Compound	Symmetry	System	Theory	Remark	Result
4H-SiC	P63mc	+2% biaxial strain in the (11-20) plane	DFT-PBE	-	strain energy E_s 13.48 meV per atom; mean in-plane normal stress in the tension-positive convention 10.07 GPa
cubic LaAlO3	Pm-3m	-2% uniaxial strain along [001]	DFT-PBEsol	-	strain energy E_s 4.251 meV per atom; uniaxial stress (tension positive) -6.403 GPa
YScO₃	P6₃/mmc, hexagonal	(101̄0)-plane biaxial strain: +2.4%	DFT-PBE	-	strain energy E_s 10.68 meV per atom; mean in-plane normal stress in the tension-positive convention 5.210 GPa
SnGeO4	Pnc2	-3% biaxial strain in the (001) plane	DFT-PBEsol	-	strain energy E_s 22.80 meV per atom; mean in-plane normal stress in the tension-positive convention -11.21 GPa
PtPdAu₂	P2/m, monoclinic	+1% [001] uniaxial strain	EAM (force field)	-	strain energy E_s 0.434 meV per atom; uniaxial stress (tension positive) 0.872 GPa
Sc₄YN₅	I4/mmm, tetragonal	+1% [001] uniaxial strain	PET-OMat-S (machine-learned potential)	-	strain energy E_s 1.141 meV per atom; uniaxial stress (tension positive) 2.984 GPa
Cd₃HgS₃Se	Pm, monoclinic	uniaxial ε_[001] = +3%, ε_⊥ = 0	Stillinger-Weber (force field)	-	strain energy E_s 7.483 meV per atom; uniaxial stress (tension positive) 3.058 GPa
ordered GaTe₀.₅Se₀.₅	P3̄m1, trigonal	-3.6% [0001] uniaxial strain	r2SCAN+D4	-	strain energy E_s 3.583 meV per atom; uniaxial stress (tension positive) -1.137 GPa
Ru₉Rh	P6̄m2, hexagonal	(0001)-plane biaxial strain: -2.4%	GFN1-xTB (tight binding)	-	strain energy E_s 26.10 meV per atom; mean in-plane normal stress in the tension-positive convention -13.15 GPa
luzonite-type In₀.₇₅Ga₀.₂₅As	P4̄3m, cubic	(001)-plane biaxial strain: -1.5%	PET-OMat-S (machine-learned potential)	-	strain energy E_s 2.971 meV per atom; mean in-plane normal stress in the tension-positive convention -1.143 GPa
corundum-type In₂S₃	-	(112̄0)-plane biaxial strain: +1.5%	DFT-PBEsol	-	strain energy E_s 2.908 meV per atom; mean in-plane normal stress in the tension-positive convention 1.576 GPa
β-Cr2N	P-31m	+1.5% biaxial strain in the (0001) plane	PET-OMAD-S (machine-learned potential)	-	strain energy E_s 3.739 meV per atom; mean in-plane normal stress in the tension-positive convention 4.117 GPa
ordered CdSe₀.₅Te₀.₅	R3m, rhombohedral	(0001)-plane biaxial strain: -1.5%	PET-OMat-S+D3(BJ) (machine-learned potential)	-	strain energy E_s 3.180 meV per atom; mean in-plane normal stress in the tension-positive convention -1.100 GPa
PbCdSSe	P3m1	-1% uniaxial strain along [11-20]	PET-MAD-S 1.6 (machine-learned potential)	-	strain energy E_s 0.438 meV per atom; uniaxial stress (tension positive) -0.568 GPa
Ag₃Cu₃Sn₂	Pmm2, orthorhombic	(001)-plane biaxial strain: +1%	DFT (LDA)	doubtful	strain energy E_s 1.272 meV per atom
coccinite (HgI₂)	-	(001)-plane biaxial strain: -2.4%	PET-OMAD-S+D3(BJ) (machine-learned potential)	-	strain energy E_s 2.527 meV per atom; mean in-plane normal stress in the tension-positive convention -0.468 GPa
CrNbO₄	I4̄m2, tetragonal	(110)-plane biaxial strain: +0.5%	SevenNet-l3i5 (machine-learned potential)	-	strain energy E_s 0.306 meV per atom; mean in-plane normal stress in the tension-positive convention 0.797 GPa
T1-phase NaNbO3	Cmcm	-4.5% biaxial strain in the (001) plane, other dimensions held	SevenNet-0 (machine-learned potential)	-	strain energy E_s 45.64 meV per atom; mean in-plane normal stress in the tension-positive convention -14.32 GPa
PdSeS	P21/c	+0.5% uniaxial strain along [001]	rVV10	-	strain energy E_s 0.040 meV per atom; uniaxial stress (tension positive) 0.107 GPa
LiAg₃Cl₂Br₂	P4mm, tetragonal	uniaxial ε_[100] = +2%, ε_⊥ = 0	PET-OMAD-S (machine-learned potential)	-	strain energy E_s 1.564 meV per atom; uniaxial stress (tension positive) 1.150 GPa
LiFeN	P6₃mc, hexagonal	-1.5% [0001] uniaxial strain	MACE-MPA-0 (machine-learned potential)	doubtful: it relaxed to a cell whose proportions differ from the given one's by over 8%	strain energy E_s 0.745 meV per atom; uniaxial stress (tension positive) -1.499 GPa
InGaCuO₄	R3m, rhombohedral	-1% [0001] uniaxial strain	SevenNet-l3i5 (machine-learned potential)	-	strain energy E_s 0.248 meV per atom; uniaxial stress (tension positive) -0.688 GPa
Nb₂O₅	Pbam, orthorhombic	uniaxial ε_[010] = +1%, ε_⊥ = 0	DFT-PBEsol	-	strain energy E_s 0.294 meV per atom; uniaxial stress (tension positive) 0.596 GPa
Ga₅AlN₆	P31m, trigonal	uniaxial ε_[112̄0] = +2%, ε_⊥ = 0	PET-OMat-S (machine-learned potential)	-	strain energy E_s 4.937 meV per atom; uniaxial stress (tension positive) 6.674 GPa